First-principles data

Compound	Symmetry	Case	Theory	Remark	Result	experiment
LiCaAs	P4/nmm	-	DFT (LDA)	-	calculated maximum bandgap in the neighbourhood of the Fermi energy 0.871 eV; calculated gap between the highest occupied and lowest unoccupied levels 0.871 eV	-
CuIrS2(1 0 0) surface	P2/m, no. 10	11.8 Å slab	DFT-HSE06	-	calculated energy band gap 1.48 eV	-
Ni8InSn2	Immm	(001) surface, 5.5 Å film	DFT-r2SCAN	-	surface energy 1.95 J/m²	-
Ti3Nb3Ge4	C2, no. 5	Si_Ge (site 1 of 3), 1-in-12 replacement	r2SCAN+SOC	doubtful: it includes the strain energy of another functional's geometry	substitution energy -0.28 eV	-
HfZr2CN2(0 0 1) surface	I4/mmm, no. 139	13.8 Å slab	DFT-HSE06	doubtful	electron work function 2.01 eV	-
RhPtCu2	P4/mmm, no. 123	Ni_Pt, 1-in-8 replacement	DFT-r2SCAN	-	spin polarization near the Fermi level -31.99 %; largest local magnetic moment (spin contribution) 0.824 Bohr magnetons	-
Ti3CN2(0 0 1) surface	Cmcm, no. 63	8.5 Å slab	DFT-r2SCAN	-	electron work function 3.11 eV	-
MnGe	P6/mmm	(10-11) surface, 10.8 Å film	DFT-r2SCAN	-	surface energy 1.74 J/m²	-
ZnGeO3	Pnma	-	DFT-HSE06	-	unit-cell edge length a 5.071 Å; b 7.306 Å; unit cell dimension c 4.990 Å; density ρ 6.682 g/cm3; mean nearest-neighbor separation 1.912 Å; min. internuclear distance 1.870 Å	-
ZrInTe	I4/mmm, no. 139	-	MACE-MPA-0 (machine-learned potential)	without LO-TO splitting	highest Γ-point phonon frequency 176 1/cm	-
Ga6PAs2Sb3	Cm, no. 8	neutral Vac_Ga (next to 2 As and 2 Sb), relative to the pure elements, supercell of 36 atoms	DFT-HSE06	doubtful: it includes the strain energy of another functional's geometry	E_f 3.21 eV	-
MnGa3(1 0 0) surface	P4_2/mnm, no. 136	9.2 Å slab	DFT-r2SCAN	doubtful	surface energy 1.37 J/m²	-
Fr3Cu3As2	R-3m, no. 166	Te_As, 1-in-8 replacement	DFT-PBEsol	doubtful	substitution energy 0.07 eV	-
Au6In	P4/mmm, no. 123	Pb_In, 1-in-4 replacement	r2SCAN+SOC	-	DOS within ~0.4 eV of E_F 0.305 states/eV per atom	-
Na2LaReN4	C2, no. 5	-	DFT-PBEsol	-	threshold energy for strong absorption (10 per micrometer) 2.322 eV; 589 nm reflectivity 27.12 %; refractive index at 589 nm 3.164; optical extinction coefficient at a wavelength of 589 nm 0.163; refractive index at 193 nm 2.222; optical extinction coefficient at a wavelength of 193 nm 1.751	-
hexagonal YH3O3	-	-	DFT-HSE06	-	unit-cell edge length a 6.295 Å; unit cell dimension c 3.517 Å; density ρ 3.850 g/cm3; mean nearest-neighbor separation 1.167 Å; min. internuclear distance 0.962 Å	a = 6.261, c = 3.544 Å (hexagonal, X-ray diffraction), density 3.81 g/cm³ (hexagonal)